When Ag3Cu (P4/mmm) is calculated with WC+SOC, the N(E) within ~0.2 eV of E_F is 0.274 states/eV per atom and the avg. Fermi velocity v_F is 11.51 10⁵ m/s.

We ran DFT-HSE06 on K₂TiH₆ (P6̄2m) and found that its atomic volume is 11.4 A^3/atom.